First-principles data

ωB97X-D3(BJ) gives the gas-phase ligand exchange WO2Cl2 + Al(N(CH3)2)3 → WO2(N(CH3)2)Cl + Al(N(CH3)2)2Cl a length of the reacting W–Cl bond in the first reactant of 2.25 angstrom, a W-Cl Mayer BO (reacting bond, reactant 1) of 1.09, a first reactant's Hirshfeld charge on tungsten of 0.78 e, a second reactant's reacting Al–N bond length of 1.78 angstrom, a BO_Mayer(Al–N) of the reacting bond in reactant 2 of 1.11 and a Hirshfeld atomic charge q(Al) in the second reactant of 0.58 e. rev-vdW-DF2 predicts that an ordered monolayer of the carboxylic acid C7HF5O2 (R-COOH → RCOO* + H*, R = pentafluorophenyl, H* on a surface anion) on clean wurtzite ZnO(101̄0) slab (surface density 2.98 molecules per nm², 1 in each cell) (remark: not checked against measurements) has a monolayer formation energy per molecule from the uncoated substrate and the vapor (negative values favorable) of -2.73 eV and a monolayer formation energy per unit area from the uncoated surface and the gas (negative if favourable) of -8.1 eV/nm². PBE0-D3(BJ)//ωB97X-D3(BJ) gives the Mg(NiPr₂) + Cl⁺ + 2e⁻ channel in the electron ionization of gas-phase MgCl(NiPr₂) (remark: not checked against measurements) a minimum energy thermochemically required for the reaction at 0 K of 17.80 eV. r2SCAN+rVV10 predicts that the etch step (*Ge)(*GeH)Ge(OH)2 + HF(g) → (*Ge)GeF(OH)2 + *GeH2 (HF breaking the Ge-Ge chain bond; once the site has reacted with 1 H2O) on H/Ge(110) at a coverage of one H on every top-layer Ge atom (A_cell = 1.36 nm²) has a zero-point energy correction to the barrier relative to the adsorbed reactant of -0.16 eV, a ZPE correction to the transition-state energy relative to the separated reactants of -0.08 eV, a zero-point vibrational energy (ZPVE) correction to the pre-reaction adsorption energy of 0.08 eV and a change in zero-point energy from the separated reactants to the product of 0.01 eV. r2SCAN+rVV10 gives a 5-atom Nb cluster on the β-Si₃N₄(101̄0) surface with NH₂ and NH groups at 4.5 and 4.5 per nm², respectively (most stable cluster geometry obtained, surface reaction not included) (remark: this method missed its lab check; may include a change of the surface itself; rests on an intact structure that is metastable against reacting with the surface) an energy to remove one atom from the cluster as an isolated adatom of 3.76 eV. HSE06 on r2SCAN geometries gives a Zn atom (with a share of the trapped electrons; neighbours O at 1.96 and 2.06 Å; H at 2.23 Å; nearest metal Ga at 2.41 Å; 1.56 Å from the defect) at an O vacancy holding one H (charge -1; as H on metal; the missing O was bonded to 2 Ga and 1 Zn; nearest metals Zn at 1.6 Å, Ga at 1.7 Å, Ga at 1.9 Å, Ga at 3.2 Å and Ga at 3.2 Å) in amorphous In-Ga-Zn oxide (In:Ga:Zn = 1:4:1) (remark: such values missed their lab check; a learned potential made the glass; metals trap two of the electrons, and in HSE06 such forms are almost never as stable as charge +1) a ⁶⁷Zn quadrupole coupling C_Q (eQV_zz/h) of 37.0 MHz and a quadrupolar asymmetry parameter η_Q of 0.62. RPBE gives a 5-atom Sn cluster on bare ZrN(100) (lowest form found, unreacted with the surface) (remark: the same calculation in r2SCAN+rVV10 missed its lab check) an energy gain per atom on clustering of isolated adatoms (positive if clustering is favourable) of -0.07 eV, a binding energy per atom relative to free atoms (positive = bound) of 2.77 eV and a fragmentation energy into adsorbed clusters of 3 and 2 atoms of -0.03 eV. r2SCAN+rVV10 gives a gain peak (mostly the rock of CH3 bonded to N; the 3rd highest in wavenumber of 4 such) in the infrared difference spectrum (after less before, reacting groups only, field normal to the surface, 20 cm-1 line width) of the step SiMe2(NMe2)2 → SiMe2(NMe2)* + NMe2* on clean alpha-Al₂O₃ (0001) (1.4 nm² per periodic cell) (remark: not checked against measurements; other bonds also changed, which the equation doesn't show; the product may have lower forms) an IR intensity gained per cell (single-line equivalent at equal height) of 1.7 km/mol. DFT (r2SCAN) gives the Ru-C pair (Ru on Cu's site and interstitial C) in CuAl2 (I4/mcm) (θ phase structure, 96-site supercell, 3.92 Å apart, sharing 1 host neighbour, C beside 4 Al) a nearest C–Al separation of 1.95 angstrom. r2SCAN+rVV10 gives AlN with dual cation substitution by Zn (16.7%) and Ti (16.7%) in the layered-hexagonal (h-BN-type) phase, layers held planar (in-plane cell vectors of the wurtzite phase's (0001) plane scaled by +1% biaxial strain, one special quasi-random Al₃₂Zn₈Ti₈N₄₈ cell) a cell volume per cation of 19.70 Å^3, a ratio of lattice constants c/a of 1.394 and an in-plane film stress, averaged over the two in-plane directions (tensile > 0) of -22.3 GPa. DD-r2SCAN predicts that the H–vacancy complex (Hᵢ–v_O) in ordered Hf₀.₅Zr₀.₅O₂ (Pc) (at an O site coordinated by 1 Hf and 2 Zr (mean distance 2.11 Å), magnetic moment 1 μB in charge state -2 and 0 μB in charge state -3) (remark: the host itself traps this carrier about as well) has a (2-/3-) defect level above the top of the valence band of 5.87 eV and a (2-/3-) defect level below the bottom of the conduction band of 0.46 eV. DFT (r2SCAN) gives Pd diffusion by exchange with a vacancy in cubic RuSi (Pm3̄m) (on the Si sublattice, in a pair with one Si vacancy) (remark: not checked against measurements; may not be converged with the cell's size) a solute–vacancy binding energy (positive = attractive) of -0.20 eV. HSE06 on r2SCAN geometries gives an O atom (bonded to 1 In and 2 Ga; to 1 In and 3 Ga without the defect; 3.85 Å from the defect) at interstitial H (charge -1; as a hydroxyl; nearest metals In at 2.6 Å, In at 2.6 Å, In at 2.7 Å, Ga at 3.1 Å and In at 3.1 Å) in amorphous In-Ga-Zn oxide (In:Ga:Zn = 4:1:1) (remark: such values missed their lab check; a learned potential made the glass; metals trap two of the electrons, and in HSE06 such forms are almost never as stable as charge +1; includes a lasting rearrangement of the glass) a NQCC C_Q for ¹⁷O of 5.30 MHz. PBEsol (partly with r2SCAN force constants) + T-matrix and Boltzmann transport predicts that Rh at the Ga position (Rh_Ga) in monoclinic Ga₂O₃ (octahedral Ga position, charge q = 0, defect density 1e20 cm⁻³) (remark: the same calculation in r2SCAN missed its lab check) has an avg. phonon-defect scattering rate (ΔIFC only, f = 1.5 THz) of 0.47 ns⁻¹, an avg. phonon-defect scattering rate (ΔIFC only, f = 2 THz) of 1.8 ns⁻¹, an avg. phonon-defect scattering rate (ΔIFC only, f = 3 THz) of 7.9 ns⁻¹, an avg. phonon-defect scattering rate (ΔIFC only, f = 4 THz) of 25 ns⁻¹ and an avg. phonon-defect scattering rate (ΔIFC only, f = 6 THz) of 48 ns⁻¹. r2SCAN+rVV10 gives a shorted capacitor of wurtzite Al0.67Sc0.33N (0001) on Mo(110) and under Ti-ended TiN(111) (8 cation planes thick, ordered alloy with zigzag chains of the rarer cation, bcc Mo and rock-salt TiN strained to fit the film, abrupt single-domain model) (remark: not checked against measurements; the top electrode is strained by up to 5.6%) a ΔΦ_Bn (mean of top and bottom interfaces, up minus down polarization) of 0.39 eV, a ΔE (P_up state minus P_down state) of 0.83 J m-2 and a top-electrode bias that makes the up and down polarization states degenerate, to first order of -0.37 V. hybrid DFT (HSE06) predicts that the Ta–N complex (Ta_Hf–N_O) in m-HfO₂ (at the O site with 4 Hf neighbors (average distance 2.20 Å), spin moment 0 μB in the 0 charge state and 1 μB in the -1 charge state) has an acceptor ionization energy (0/-) of 5.06 eV and a (0/-) defect level below the bottom of the conduction band of 0.66 eV.